With GGA-PBEsol, we obtain for monoclinic gallium sesquiselenide (ε_biax = +4.5% in the (010) plane) an E_strained − E_unstrained of 23.24 meV atom⁻¹ and an average in-plane stress (σxx + σyy)/2 (tensile > 0) of 3.139 GPa.
With AM05, we obtain for SiO2 in P6322 (+1.6% uniaxial strain along [0001]) an E_strained − E_unstrained of 2.616 meV atom⁻¹ and a uniaxial stress (tension positive) of 3.448 GPa.
Calculations on rhombohedral LaCoH6 in R-3m, #166 (ε_biax = -1.5% in the (0001) plane) with PET-OMat-S (machine-learned potential) yield an E_strained − E_unstrained of 1.954 meV atom⁻¹ and an average in-plane stress (σxx + σyy)/2 (tensile > 0) of -2.477 GPa.
With SevenNet-0+D3(BJ) (machine-learned potential), we obtain for zinc-blende beryllium monosulfide (ε_biax = +0.75% in the (110) plane) an E_strained − E_unstrained of 0.961 meV atom⁻¹ and an average in-plane stress (σxx + σyy)/2 (tensile > 0) of 1.462 GPa.
Calculations on NiAs-type aluminium arsenide in P6_3/mmc, #194 (ε_biax = +1.2% in the (0001) plane) with GFN1-xTB (tight binding) (remark: doubtful: it relaxed to a cell whose proportions differ from the given one's by over 8%) yield an E_strained − E_unstrained of 2.066 meV atom⁻¹ and an average in-plane stress (σxx + σyy)/2 (tensile > 0) of 1.861 GPa.
With PET-OMat-S+D3(BJ) (machine-learned potential), we obtain for tungstenite (tungsten(IV) sulfide) in P6_3/mmc, #194 ([11-20] axis strained uniaxially by +0.75%) an E_strained − E_unstrained of 0.687 meV atom⁻¹ and a uniaxial stress (tension positive) of 1.626 GPa.
Calculations on chalcopyrite cadmium tin diarsenide (+1.6% biaxial (110) strain at constant perpendicular cell length) with GGA-PBEsol yield an E_strained − E_unstrained of 5.511 meV atom⁻¹ and an average in-plane stress (σxx + σyy)/2 (tensile > 0) of 1.904 GPa.
With GGA-PBEsol, we obtain for monoclinic Ga3AlN2P2 in Cm, #8 ([010] axis strained by +1.5%, remaining dimensions unchanged) an E_strained − E_unstrained of 2.318 meV atom⁻¹ and a uniaxial stress (tension positive) of 3.222 GPa.
Calculations on monoclinic Mg4STe3 in Cm, #8 (ε_biax = +1% in the (001) plane) with PBEsol+D3(BJ) yield an E_strained − E_unstrained of 0.747 meV atom⁻¹ and an average in-plane stress (σxx + σyy)/2 (tensile > 0) of 0.417 GPa.
With PET-OMAD-S (machine-learned potential), we obtain for hexagonal TiPdAl in P6_3/mmc, #194 (ε_biax = +1% in the (0001) plane) an E_strained − E_unstrained of 2.832 meV atom⁻¹ and an average in-plane stress (σxx + σyy)/2 (tensile > 0) of 2.997 GPa.
With Stillinger-Weber (force field), we obtain for trigonal CdZn3S3Te in P3m1, #156 ([1-100] axis strained by +1.5%, remaining dimensions unchanged) an E_strained − E_unstrained of 2.519 meV atom⁻¹ and a uniaxial stress (tension positive) of 2.304 GPa.
Calculations on Mg2CdZnO4 in P-4m2 (+1% uniaxial strain along [001], other dimensions held) with BLYP yield an E_strained − E_unstrained of 0.396 meV atom⁻¹ and a uniaxial stress (tension positive) of 1.304 GPa.